Calculated properties

| Crystal | Symmetry | Method | Remark | Result | measured |
|---|---|---|---|---|---|
| SrCr(PO4)2 | C2/m | r²SCAN+U | - | stiffness matrix element C46 -8.8 GPa | - |
| monoclinic InO4V | C2/m | r²SCAN + spin-orbit coupling | - | energy separation of the spin-split valence bands 0.00 meV; linear spin-splitting coefficient for holes 0.00 eV Å; spin-splitting energy ΔE (CB) 0.00 meV; linear spin-splitting coefficient of the conduction band 0.00 eV Å | - |
| K3NpSe4 | P2/c | r²SCAN+rVV10 | - | maximum sphere-projected spin moment 2.66 μB | - |
| Sc4HfPt5 | P4/mmm | DFT (r2SCAN) | - | unscreened Drude plasma frequency ħω_p 6.48 eV; minimum Drude plasma frequency over polarization directions 5.74 eV; lowest plasmon energy 2.62 eV; width Δ(ħω) of the transparency band above the plasmon 0.00 eV; plasmonic FOM (−Re ε/Im ε) at 633 nm 0.95; solar energy absorption of an opaque layer 35 % | - |
| Ce5NdN6 | C2/m | DFT (r2SCAN) | - | plasma energy 2.81 eV; root-mean-square Fermi velocity 2.36 ×10⁵ m/s; ρ·λ 21.1 ×10⁻¹⁶ Ω m²; lowest Drude plasma frequency 2.65 eV; maximum Drude plasma frequency 2.91 eV; resistivity × MFP along the best axis 20.1 ×10⁻¹⁶ Ω m² | - |
| orthorhombic RhTaTe4 | Pmn21 | r²SCAN+rVV10 | - | stiffness matrix element C44 4.9 GPa; stiffness matrix element C55 18.9 GPa; stiffness matrix element C66 36.6 GPa | - |
| monoclinic NS3Ti3 | P21/m | DFT (r2SCAN) | - | electric field gradient V_zz at N -0.36 ×10²¹ V/m²; EFG asymmetry parameter η at the N site 0.97; magnitude of the N quadrupole coupling constant 0.176 MHz; highest nuclear quadrupole resonance frequency of nitrogen 0.174 MHz | - |
| monoclinic CuLaPd | C2/m | DFT (r2SCAN) | - | magnitude of the Pd quadrupole coupling constant 125 MHz; highest nuclear quadrupole resonance frequency of palladium 37.1 MHz; electric field gradient V_zz at Cu 4.29 ×10²¹ V/m²; EFG asymmetry parameter η at the Cu site 0.04; magnitude of the Cu quadrupole coupling constant 22.8 MHz; highest nuclear quadrupole resonance frequency of copper 11.4 MHz | - |
| trigonal Fe2O9RuSr3 | P-3m1 | r²SCAN+U | - | bulk modulus B_0 169 GPa | - |
| triclinic C28H20CuN6O8S2 | P-1 | r²SCAN+rVV10 | - | effective electron mass in the a direction 18 m₀ | - |
| orthorhombic Pb2S3Sn | Imm2 | r²SCAN+rVV10 | - | mean atoms-in-molecules (AIM) basin volume for Pb 24.2 Å3; mean atoms-in-molecules (AIM) basin volume for Sn 22.6 Å3; mean atoms-in-molecules (AIM) basin volume for S 27.5 Å3 | - |
| In2Sn2Bi3 | Cmmm | r²SCAN+rVV10 | - | mean atoms-in-molecules (AIM) basin volume for In 25.6 Å3; mean atoms-in-molecules (AIM) basin volume for Sn 28.9 Å3; mean atoms-in-molecules (AIM) basin volume for Bi 32.7 Å3 | - |
| Sn2O(CO3) | P212121 | DFT (r2SCAN) | - | ⟨q_Bader⟩(Sn) 1.44 e; ⟨q_Bader⟩(C) 2.34 e; ⟨q_Bader⟩(O) -1.31 e | - |
| YPt4Cu | F-43m | DFT (r2SCAN) | - | plasma energy 5.08 eV; root-mean-square Fermi velocity 5.09 ×10⁵ m/s; ρ·λ 11.2 ×10⁻¹⁶ Ω m² | - |
| monoclinic PaPm2Rb2S6 | C2/m | r²SCAN+rVV10 | 4f levels left out | theoretical minimum direct energy gap 0.63 eV; theoretical E_g (with SOC) 0.51 eV | - |
| MgAgAs-type LuPtSb | - | DFT (r2SCAN) | - | G 56.4 GPa; modulus of elasticity in tension 145 GPa; Poisson ratio 0.29; density 11.9 g/cc; bulk modulus under hydrostatic loading 115 GPa; A_U 0.05 | - |
| monoclinic Ag2In2S6Si | Cc | r²SCAN shifted to the HSE06 gap | - | refractive index at 589 nm for light polarized along b 2.53; refractive index at 589 nm at 35° to the c axis 2.56; RI at 589 nm (vibration direction 15° from a) 2.57 | - |
| triclinic FeGa2O6Sn | P1 | r²SCAN+U | - | stiffness matrix element C11 342 GPa; stiffness matrix element C12 173 GPa; stiffness matrix element C13 122 GPa; stiffness matrix element C22 323 GPa; stiffness matrix element C23 113 GPa; stiffness matrix element C33 279 GPa | - |
| Mg5Zn3 | I4/mmm | DFT (r2SCAN) | - | R at λ = 450 nm 88 %; R at λ = 550 nm 87 %; R at λ = 633 nm 87 %; R at λ = 650 nm 87 % | - |
| C5H2N4 | Pca21 | r²SCAN+rVV10 | - | hydrostatic pressure coefficient of the energy gap -120 meV/GPa; theoretical hydrostatic deformation potential of the gap (dE_g/dlnV) 2.09 eV; theoretical direct-gap volume deformation potential a_V 2.09 eV; bulk modulus under hydrostatic loading 17.5 GPa | - |
| tetragonal CuFe2Rh5 | I4/mmm | DFT (r2SCAN) | - | R at λ = 450 nm 70 %; R at λ = 550 nm 72 %; R at λ = 633 nm 71 %; R at λ = 650 nm 71 % | - |
| Ca4In3 | R-3m | DFT (r2SCAN) | - | plasma energy 2.71 eV; root-mean-square Fermi velocity 4.91 ×10⁵ m/s; ρ·λ 33.7 ×10⁻¹⁶ Ω m²; lowest Drude plasma frequency 2.35 eV; maximum Drude plasma frequency 2.88 eV; resistivity × MFP along the best axis 29.9 ×10⁻¹⁶ Ω m² | - |
| monoclinic AlNaSe2 | C2/c | DFT (r2SCAN) | - | mean atoms-in-molecules (AIM) basin volume for Na 10.5 Å3; mean atoms-in-molecules (AIM) basin volume for Al 6.1 Å3; mean atoms-in-molecules (AIM) basin volume for Se 41.7 Å3 | - |
| monoclinic Ba2NbO6Pr | P21/c | DFT (r2SCAN) | - | density 6.25 g/cc | Ba2NbO6Pr (Fm-3m): density 6.462 g/cm³ |